Pb2RbF5 (No. 140); r²SCAN+rVV10; magnetization M 0.00 μB/atom